Simulation summary

DFT (r2SCAN) predicts that near-interface Al_In plus F in an a-HfO$_{2}$/a-In$_{2}$O$_{3}$ stack (at a depth of 3.0 Å in amorphous In$_{2}$O$_{3}$ from interface 1) (remark: one site in one model; shallow levels aren't counted; includes a wider rearrangement of the stack) has a most stable defect charge state with the Fermi energy at the amorphous In$_{2}$O$_{3}$ valence-band edge of 1 e and a stable charge state with the Fermi level at the conduction band minimum of a-In$_{2}$O$_{3}$ of -1 e.